Calculated properties

monoclinic HfO2, H(i)-Ba(Hf), charge -3, on the O site with 3 Hf at 2.04 to 2.14 Å, atom: O with 2 Hf at 1.96 to 2.05 Å, 2 O at 2.37 to 2.51 Å and 1 Ba at 2.45 Å, part of the defect
functional: DFT-r2SCAN
ground-state partial charge on oxygen from Bader analysis: -1.28 e

amorphous InGaZnO4 surface at a coverage of 6.9 OH per nm², surface O atom (bonded to Zn and Ga, and to Zr of the adsorbate; 0.5 Å below the adsorbate-free surface's top heavy atom) beside the adsorbed product of the step O-Zr(C5H5)(NMe2)2* + H2O → O-Zr(C5H5)(NMe2)(OH)* + HNMe2 (earlier: ZrCp(NMe2)3 binds at O-H and loses NMe2 as HNMe2), surface coverage 0.86 nm⁻²
functional: r²SCAN on r²SCAN+rVV10 geometries
remark: one small patch, and a learned potential made the glass; the surface is metastable, as it has a lower form; the product may have lower forms
initial-state Bader charge of O (no core hole): -1.28 e
final-state partial charge on O from Bader analysis, including the charge of the core hole: -0.80 e

amorphous SiO2 slab with 2.1 –OSiMe3/nm² and 2.1 OH/nm² on its surface, O atom (in C11H20O2; bonded to C, and to Si of the surface; accepting an H bond from O) of reacted 2,2,6,6-tetramethyl-3,5-heptanedione (enol) (turned into C12H23O2 (with CH3 from the slab, on Si)), surface coverage 0.69 nm⁻²
functional: r²SCAN on r²SCAN+rVV10 geometries
remark: one small patch, and a learned potential made the glass; the surface is metastable, as it has a lower form; other products may be lower
initial-state Bader charge of O (no core hole): -1.40 e
final-state partial charge on O from Bader analysis, including the charge of the core hole: -0.81 e
adsorbate's uptake of Bader electrons in response to core ionisation (overstates the charge transfer): 0.26

m-ZrO2, Ti(Zr)-Mg(Zr), defect charge of 0
functional: DFT-r2SCAN
average Bader charge of 2 O atoms 4.1 Å from the defect center: -1.35 e
Bader charge on a single Zr atom at 4.9 Å from the defect centre: 2.66 e
Bader charge on a single O atom at 6.1 Å from the defect centre: -1.35 e

rutile (TiO2), Vac(O)-Al(Ti), defect charge of +1
functional: DFT-r2SCAN
Bader charge on a single O atom at 3.5 Å from the defect centre: -1.20 e
average Bader charge of 2 O atoms 4.8 Å from the defect center: -1.11 e

β-Ga2O3 (C2/m), Ti(Ga)-N(O), net charge 0, O and Ga sites with O–Ga bond lengths of 1.84–1.94 Å (×3) and 1.94–2.07 Å (×6) respectively
functional: DFT-r2SCAN
average Bader charge of 2 O atoms 2.3 Å from the defect center: -1.27 e
average Bader charge of 2 O atoms 2.4 Å from the defect center: -1.31 e
average Bader charge of 2 Ga atoms 2.5 Å from the defect center: 1.85 e
average Bader charge of 2 O atoms 3.0 Å from the defect center: -1.30 e
Bader charge on a single O atom at 3.1 Å from the defect centre: -1.32 e
Bader charge on a single O atom at 3.2 Å from the defect centre: -1.30 e

4H-SiC, O(i)-Ga(Si), 4H polytype, charge +1, on the Si site with 4 C at 1.88 to 1.89 Å and the C site with 4 Si at 1.88 to 1.90 Å, atom: O with 1 C at 1.31 Å, 1 Si at 1.69 Å and 1 Ga at 2.08 Å, part of the defect
functional: DFT-r2SCAN
ground-state partial charge on oxygen from Bader analysis: -1.44 e

single O atom inserted into amorphous TaC, most stable position in a single cell, tantalum neighbors at 2.02, 2.02 and 2.06 Å
functional: DFT-r2SCAN
remark: a most stable site has a host atom moved to another place, and a lower one may have been missed; a learned potential made the glass
O net atomic charge (Bader partitioning): -1.25 e
approx. partial volume V_O: 3.8 Å³
maximum host-atom displacement d_max (found for carbon): 5.10 Å

rhombohedral LaAlO3 (R-3c), Sr on La's site next to interstitial H, charge 0
functional: DFT-r2SCAN
Bader charge on a single O atom at 2.9 Å from the defect centre: -1.57 e
Bader charge on a single O atom at 3.1 Å from the defect centre: -1.57 e
Bader charge on a single La atom at 3.1 Å from the defect centre: 2.14 e
Bader charge on a single O atom at 3.2 Å from the defect centre: -1.57 e
Bader charge on a single O atom at 3.3 Å from the defect centre: -1.56 e
Bader charge on a single La atom at 3.4 Å from the defect centre: 2.16 e

(0001) face of AlN with three quarters of its outermost aluminum atoms bound to OH and the remainder to H2O, surface O atom (bonded to 2 H and Al; donating an H bond to Cl, donating an H bond to O; level with the adsorbate-free surface's top heavy atom) beside intact adsorbed ZrCl4, surface coverage 1.00 nm⁻²
functional: r²SCAN on r²SCAN+rVV10 geometries
remark: the slab has an unscreened polarization field; the surface is metastable, as it has a lower form; partly dissociated, with a bond stretched by over 18%; a bond of the surface opens
initial-state Bader charge of O (no core hole): -1.45 e
final-state partial charge on O from Bader analysis, including the charge of the core hole: -0.89 e

ceria (CeO2) (Fm-3m), Sc(Ce), charge -1, atom: O with 1 Sc at 2.33 Å and 3 Ce at 2.33 Å, 2.3 Å from the defect
functional: DFT-r2SCAN
ground-state partial charge on oxygen from Bader analysis: -1.22 e
change in O Bader charge relative to the perfect crystal: -0.03 e

hydroxylated (0001) surface of α-Al2O3 with a bridging OH density of 15.3 nm⁻², O atom (in a molecule with no bond to the surface; bonded to C and Si; one of 3 alike) of intact adsorbed (3-aminopropyl)triethoxysilane, surface coverage 0.73 nm⁻²
functional: r²SCAN on r²SCAN+rVV10 geometries
initial-state Bader charge of O (no core hole): -1.40 e
final-state partial charge on O from Bader analysis, including the charge of the core hole: -0.79 e
adsorbate's uptake of Bader electrons in response to core ionisation (overstates the charge transfer): 0.07
range of initial-state O 1s core-level shifts among like atoms (max − min): 0.12 eV

wurtzite GaN (P63mc), Sc(Ga)-O(N), charge +1, atom: O with 3 Ga at 2.01 to 2.03 Å and 1 Sc at 2.08 Å, part of the defect
functional: DFT-r2SCAN
ground-state partial charge on oxygen from Bader analysis: -1.35 e

HfZrO4 (Pc), O(i)-Ta(Hf), defect with net charge -1 in the polar orthorhombic polymorph, (001) planes occupied alternately by hafnium and zirconium
functional: DFT-r2SCAN
Bader charge on a single O atom at 1.0 Å from the defect centre: -1.22 e
Bader charge on a single O atom at 1.9 Å from the defect centre: -1.25 e
average Bader charge of 2 O atoms 2.0 Å from the defect center: -1.29 e
Bader charge on a single O atom at 2.2 Å from the defect centre: -1.31 e
Bader charge on a single Zr atom at 2.5 Å from the defect centre: 2.64 e
Bader charge on a single Zr atom at 2.7 Å from the defect centre: 2.67 e

(2×1)-reconstructed Ge(100) surface with each dimer atom capped by one H, O atom (in HO3; bonded to 2 O) of reacted O3 (turned into HO3 (with H from the slab, on Ge)), surface coverage 0.78 nm⁻²
functional: r²SCAN on r²SCAN+rVV10 geometries
remark: other products may be lower
initial-state Bader charge of O (no core hole): -0.06 e